First-principles data

formula  symmetry  case  method  remark  result
freestanding ZrO2 membrane with (100) faces and 6 cation layers, derived from the antipolar orthorhombic Pbca polymorph  -  H2O adsorbed on both surfaces at 4 per 27 Å² each, indexed to lattice parameters 10.1, 5.3 and 5.1 Å  r2SCAN+rVV10  not checked against measurements; some molecules are loosely bound and turn easily; sensitive to the arrangement of H; the k-mesh can miss a band edge  χ (bulk CBM, two-surface average) 3.58 eV
the transition state of the gas-phase ligand exchange MoCp2Cl2 + AlH3 → MoHCp2Cl + AlH2Cl  -  singlet path  ωB97X-D3(BJ)  -  length of the forming Al–Cl bond 2.20 angstrom; BO_Mayer(Al–Cl) of the forming bond 0.83
cubic yttrium oxide  No. 206  Cu(Y) center, substitutional site 8a, coordination number 6 with O ligands, mean bond length at the site 2.28 Å  DFT-r2SCAN  the spin is unsure  m_loc(Cu), q = 0, PAW-sphere projection 0.89 μB; m_loc(Cu), q = -1, PAW-sphere projection 0.66 μB
Si vacancy (V_Si) near the interface of a coherent Si0.75Ge0.25 film on Si(001)  -  0.7 Å from interface 1 on the Si0.75Ge0.25 side, at a site with 1 Ge and 3 Si nearest neighbours  DFT-HSE06  one site in one model  net spin magnetic moment in charge state 0 0.00 μB; shortest Si···Si separation across the vacancy, charge state 0 2.89 angstrom
glassy In2O3  -  O atom (neighbours In at 2.12 Å (which has 6 O), In at 2.12 Å (5 O), In at 2.19 Å (5 O)), defect-free quenched configuration #1, spectral broadening 1 eV, measured ZnO peak used as the energy calibration standard  LAK with a full core hole on r2SCAN geometries  not checked against measurements; a learned potential made the glass  absolute height of the 1st of 3 peaks in the oxygen K-edge absorption spectrum 1.08 Mb; O K-edge absorption cross section at the 2nd of 3 peaks 0.71 Mb; oxygen K-edge X-ray absorption cross section at peak 3 of 3 0.39 Mb
the reaction CH3I* → CH3* + I* on N/Ti-terminated TiN(100)  -  -  r2SCAN+rVV10//rev-vdW-DF2  the same calculation in rev-vdW-DF2 missed its lab check  reaction barrier measured from the adsorbed reactant 0.05 eV; TS energy vs. gas-phase reactant -0.58 eV
carbon-bridged OSG (SiCOH) with bridging CH2:O = 1:3 (model Si32C16O48H32)  -  one triplet O2 molecule, most favorable site in one cell, center to nearest glass atom 3.05 Å before insertion, shortest contact after insertion 2.65 Å for O–H  rev-vdW-DF2 on r2SCAN+rVV10 geometries  not checked against measurements; the glass is a bond-switching model; the search can miss sites where the gas takes an electron or reacts  E_sol (vs. free gas, < 0 if bound) -0.25 eV
(0001) face of beta-Si3N4 carrying 6.0 NH2 sites and 6.0 NH sites per nm²  -  band of the rock of CH3 bonded to N (mixed with the antisymmetric deformation of CH3 bonded to N; the highest in wavenumber of 4 such; one mode per cell) at the reacting site after the step N-H* + SiMe2(NMe2)2 → N-SiMe2(NMe2)* + HNMe2, in-plane cell area of 1.5 nm²  rev-vdW-DF2  such values missed their lab check in r2SCAN+rVV10; the product may have lower forms  harmonic vibrational frequency 1253 cm⁻¹
in-plane P_S + V_S pair in a suspended 2H-MoS2 monolayer  -  -  rev-vdW-DF2  not checked against measurements  association energy for neutral defects (isolated defects minus complex) 0.13 eV
4H-silicon carbide  No. 186  Bi(Si) center, at the 2b Wyckoff position with 4 C nearest neighbours, average distance 1.89 Å  DFT-r2SCAN  a lower state may be missing  unpaired-spin count for q = +1 0.0
OH-covered wurtzite CoO(0001) (5.7 bridging OH/nm²) as a model for the native oxide on Co  -  reaction MoCl5 → MoCl5* (between the inhibitors) at a full inhibitor layer of acetic acid (bound by AcOH + OH* → C2H3O2* + H2O; 5.7 per nm²), less one molecule per cell,, in-plane cell area 1.40 nm², pressure of the gas 10 Pa  transition-state theory on optB88-vdW//r2SCAN+rVV10  not checked against measurements; from a constrained structure, not a true saddle; its electronic state is in doubt; the product can fall back, so it assumes a further step that takes 1 s; the top may be a constrained point on the way into the layer; this method nearly closes the oxide's gap; with estimated vibrations  log10(net TOF / s⁻¹) at 250 °C, without competing reactions 4.1; log10(net TOF / s⁻¹) at 400 °C, without competing reactions 1.7; log10(net TOF / s⁻¹) at 550 °C, without competing reactions -1.0
a-GaZnO (Ga:Zn = 1:1)  -  O atom (neighbours Ga at 1.85 Å (which has 3 O), Ga at 1.90 Å (4 O), Zn at 1.96 Å (4 O); 3.06 Å from the defect) at an O vacancy (charge +1; the missing O was bonded to 1 Ga and 3 Zn; nearest metals Ga at 1.8 Å, Zn at 2.1 Å, Zn at 2.7 Å, Ga at 2.8 Å and Zn at 3.1 Å)  DFT-r2SCAN  a learned potential made the glass; this form is never the stable one in HSE06  Ns↑ − Ns↓ in the atom's PAW sphere 0.005 electrons; spin-up minus spin-down p occupancy of the atom's PAW sphere 0.057 electrons
1T-hafnium disulfide  -  As(i) center  DFT-HSE06  a lower state may be missing; the guest may have taken a host atom's site; a further charge may be stable; this method missed its lab check  most positive stable charge 3 e
chlorinated α-Al2O3(0001), with 5.1 terminal Cl and 5.1 bridging OH per nm²  -  etch step *AlCl + *OH + HCl(g) → *AlCl-Cl + H2O(g) (HCl turning OH into H2O), surface area of 1.37 nm² per cell  r2SCAN+rVV10  not checked against measurements; the product is barely a minimum  reaction energy before product desorption, relative to the separated reactants 1.18 eV
wurtzite GaN with Zn on 6.25% of the cation sites and Mo on 2.08% of the cation sites  -  stress-free, one quasi-random Ga44Zn3MoN48 cell, single domain  DFT-HSE06  not checked against measurements  C11 350 GPa; C12 131 GPa; C13 95 GPa; C33 369 GPa; C44 94 GPa
gas-phase dissociative ionization e⁻ + GaH3(thf) → GaH3 + THF⁺ + 2 e⁻  -  thf: tetrahydrofuran  B2GP-PLYP-D3(BJ)//ωB97X-D3(BJ)  not checked against measurements  Eth (thermochemical, 0 K) 10.09 eV
gas-phase dissociative ionization e⁻ + InMe(SH) → InMe + SH⁺ + 2 e⁻  -  -  ωB97M-V//ωB97X-D3(BJ)  not checked against measurements  Eth (thermochemical, 0 K) 12.22 eV
neutral Ga–O bond hydrolysis in Ga(OH)F(H2O)–OGa(OH)2(H2O) (Ga2O3 cluster model) in water  -  hydrolyzed in pure water, 3 more waters included explicitly  PBE0-D3(BJ)/SMD//B3LYP-D4  this method missed its lab check; the metal has fewer neighbors than in many solids, so may react far more easily than its film; the metal may hold too few waters; ωB97M-V's barriers on metals are below measured ones; forms with a further bridge, which can be much lower, were left out  Δ‡G at 25 °C (greatest increase from the reactants or any preceding local minimum) 31.2 kJ/mol; log10 k (Eyring, per bond, k in s⁻¹, 25 °C, pure water) 7.3
the Σ19 (532)[-111] symmetric tilt grain boundary in rock-salt MgO  -  -  DFT-r2SCAN  not checked against measurements  ideal work of separation referenced to relaxed pristine surfaces 3.41 J/m2; work of separation of the perfect crystal along the grain boundary planes 6.09 J/m2
AuCu3-type MgPd3  -  -  LAK  not checked against measurements  ρ₀λ figure of merit in the constant-mean-free-path approximation 8.63 ×10⁻¹⁶ Ω m²
CH3NHCCH2* dissociation to CH2CNHCH2* + H* on the CoSi(100) surface exposing both Co and Si  -  -  rev-vdW-DF2  this method missed its lab check  reaction barrier measured from the adsorbed reactant 0.94 eV
ferroelectric orthorhombic hafnium oxide  -  Al(Hf) center, charge +1, spin 1, about C1 symmetry, nucleus: O with 1 Al at 1.95 Å and 2 Hf at 2.05 to 2.20 Å, 2.42 Å from the atom with the most spin  DFT-HSE06  a lower, rearranged state exists; the electron may be partly the host's own  smallest-magnitude principal value of the ¹⁷O hyperfine tensor -1.69 MHz; ¹⁷O A-tensor eigenvalue of intermediate magnitude -10.1 MHz; principal component of A(¹⁷O) with the largest absolute value -34.0 MHz; core-polarization contribution to the ¹⁷O isotropic hyperfine coupling constant 11.2 MHz
V_O–La_Hf defect associate at the (011) wall between head-to-tail 90° domains in polar Pca2₁ HfO2  -  a twin that exchanges b and c, by the operation (a,c,b), charge +1, defect at (0, 0, 0) and (0.25, -0.25, -0.25) of the non-polar parent's cell, 3-fold O site, one defect per 74 Å² of wall, wall moving with oxygen staying in its cation tetrahedron  HSE06 on r2SCAN+rVV10 geometries  not checked against measurements; the periodic cell distorts the wall's potential step; the wall slides freely from some places; only estimated from the clean wall's barrier; uncorrected for its images' field, which can attract the wall  overall energy barrier for the domain wall to pass the defect, easier direction 0.695 eV; overall DW propagation barrier across the defect site (harder direction) 0.696 eV
H interstitial in 5:1:3 (In:Ga:Zn) amorphous In-Ga-Zn oxide  -  simulation cell of 168 atoms, sample ID 3, Fermi level at the conduction band bottom, energies vs. ½H2  HSE06 (relaxed in HSE06)  a learned potential made the glass; not checked against measurements; includes a lasting rearrangement of the glass  ΔEf of OH adjacent to two trapped electrons at its lowest-energy site (q = -1) 0.65 eV
single N-for-O substitution in an amorphous oxide with cation composition In:Ga:Zn = 4:2:3  -  on the oxygen site formerly bound to gallium at 1.82 Å, zinc at 1.97 and 2.02 Å and indium at 2.26 Å  DD-PBE0  a learned potential made the glass; not checked against measurements, and a related check on crystals missed; a single hole may be bound too weakly; one site in one model  transition level ε(+1/0) measured down from the CBM 1.18 eV; transition level ε(0/−1) measured down from the CBM 1.38 eV; transition level ε(+1/0) measured from the VBM 1.82 eV; transition level ε(0/−1) measured from the VBM 1.62 eV
MoSi2 (molybdenum disilicide)  -  step running along the [1-11] direction on the (110) facet, C11b structure, unreconstructed, one layer high, from the vicinal (3 2 -1) surface with terraces 9.8 Å wide, lowest-energy edge termination in PBEsol at midway chemical potentials, whose least coordinated atom is Si with 5 neighbours, stoichiometric  DFT-PBEsol  such dipoles came out smaller than the few measured ones  step dipole moment per repeat unit (positive when it reduces the work function) -0.143 D
the 180° domain wall on (010) in polar orthorhombic (Pca21) Hf0.5Zr0.5O2  -  with the tetragonal pattern reversed and the polar layers in register, which is locally Pbca, cations ordered in planes that alternate along c, at -3% biaxial strain across the polar axis  LDA on r2SCAN+rVV10 geometries  not checked against measurements  EDW -85 mJ/m²; domain-wall migration barrier for a one-step move of the whole wall, oxygen crossing the cation plane 183.4 mJ/m²
gaseous Ga(NEt2)2  -  name: bis(diethylamido)gallium  binary-encounter-Bethe (BEB) theory on Hartree-Fock orbitals with an ωB97M-V threshold  not checked against measurements  total ionisation cross section σ_ion for 8 eV electrons 0.186 Å²; total ionisation cross section σ_ion for 10 eV electrons 0.712 Å²; total ionisation cross section σ_ion for 12 eV electrons 1.56 Å²; total ionisation cross section σ_ion for 15 eV electrons 3.81 Å²; total ionisation cross section σ_ion for 20 eV electrons 9.85 Å²; total ionisation cross section σ_ion for 30 eV electrons 19.0 Å²
Si2ON2  Cmc21  B on O's site  DFT-HSE06  -  shortest B–O bond length, q = +3 1.43 angstrom; B off-site displacement, q = +3 2.16 angstrom; shortest B–O bond length, q = +1 1.46 angstrom; B off-site displacement, q = +1 1.08 angstrom; shortest B–Si bond length, q = 0 1.91 angstrom; B off-site displacement, q = 0 0.50 angstrom
Si(100)-(2×1), with one F on each dimer atom  -  etch step (*Si)SiF3 + HCl(g) → *SiH + SiClF3(g) (HCl breaking the last Si-Si back bond; once the site has reacted with 2 F2), 1.18 nm² cell  r2SCAN+rVV10  not checked against measurements; may include the relief of strain in an etched pit  E(separated products) − E(separated reactants) -0.92 eV; energy of the adsorbed products relative to the separated reactants -1.36 eV; energy required to desorb the volatile reaction product 0.44 eV
polar o-HfO2 with 18.8% of the cations replaced by Sc and 4.69% of the O sites left vacant as compensation  -  cell and ions relaxed to zero stress, single Hf26Sc6O61 SQS cell  DFT-PBEsol  not checked against measurements; the polar phase is strongly distorted; a more distorted form of the stress-free polar phase is lower  one third of the trace of the optical dielectric tensor 5.04
Si(001)-(2×1):Cl  -  reaction GeH4(g) + Cl* → H* + GeH3Cl(g) (exchange with a surface group; the two bonds swap partners) at a surface Ge atom next to Si, A = 2.36 nm² per surface cell  ωB97M-V//r2SCAN+rVV10  not checked against measurements  activation barrier relative to the adsorbed state 1.41 eV; energy of the transition state above the separated reactants 1.25 eV; reverse activation energy from the adsorbed products 1.40 eV; overall kinetic barrier for reaction and desorption (largest cumulative climb between any state and a later one) 1.41 eV